{"compound": "beta-trisilicon tetranitride", "system": "Re dopant on a Si site, spin state with total moment 1 μB for defect charge -2 and 0 μB for defect charge -3", "method": "HSE06", "remark": "one charge is never the lowest (negative U)", "mass-weighted atomic displacement between the relaxed -2 and -3 charge states [amu^½ Å]": 2.93, "maximum displacement of any atom between the q = -2 and q = -3 geometries [angstrom]": 0.41}
{"compound": "monoclinic HfO2", "space_group": "P21/c", "system": "interstitial F next to interstitial H, net spin 1 μB at charge -1 and 0 μB at charge -2, in a metastable form at charge -1", "method": "r²SCAN", "remark": "one charge is never the lowest (negative U); the pair isn't bound at some charges", "mass-weighted atomic displacement between the relaxed -1 and -2 charge states [amu^½ Å]": 3.38, "maximum displacement of any atom between the q = -1 and q = -2 geometries [angstrom]": 0.42}
{"compound": "4H-carborundum", "system": "carbon divacancy, on two quasi-cubic C lattice sites, total spin moment 1 μB in the -1 charge state and 0 μB in the -2 charge state", "method": "HISS", "mass-weighted atomic displacement between the relaxed -1 and -2 charge states [amu^½ Å]": 2.15, "maximum displacement of any atom between the q = -1 and q = -2 geometries [angstrom]": 0.27}
{"compound": "diamond cubic elemental silicon", "space_group": "Fd-3m, no. 227", "system": "interstitial Ca atom, spin state with total moment 1 μB for defect charge +1 and 2 μB for defect charge 0", "method": "DD-r2SCAN", "remark": "the spin is unsure; depends on the cell's size", "mass-weighted atomic displacement between the relaxed +1 and 0 charge states [amu^½ Å]": 0.47, "maximum displacement of any atom between the q = +1 and q = 0 geometries [angstrom]": 0.04}
{"compound": "indium gallium zinc oxide", "space_group": "P2/m, no. 10", "system": "interstitial H atom paired with an O self-interstitial, cation-ordered structure, total magnetic moment 1 μB for q = 0 and 0 μB for q = -1", "method": "DD-r2SCAN", "remark": "one charge is never the lowest (negative U)", "mass-weighted atomic displacement between the relaxed 0 and -1 charge states [amu^½ Å]": 6.09, "maximum displacement of any atom between the q = 0 and q = -1 geometries [angstrom]": 0.59}
{"compound": "α-gallium mononitride", "system": "gallium–nitrogen divacancy, spin state with total moment 2 μB for defect charge +2 and 1 μB for defect charge +1", "method": "HISS", "mass-weighted atomic displacement between the relaxed +2 and +1 charge states [amu^½ Å]": 1.87, "maximum displacement of any atom between the q = +2 and q = +1 geometries [angstrom]": 0.13}